First-principles data

1. wurtzite AlN in P63mc, Ti on Al's site next to Zr on Al's site, charge -1, spin 1/2, about Cs symmetry, nucleus: Al with 4 N at 1.85 to 1.91 Å, 4.08 Å from the atom with the most spin, mean of 2 alike: PBEsol on HSE06 geometries (remark: the ground state is unsure) ²⁷Al quadrupolar coupling constant -2.35 MHz, integrated spin magnetization in the atom's Voronoi volume 0.024 electrons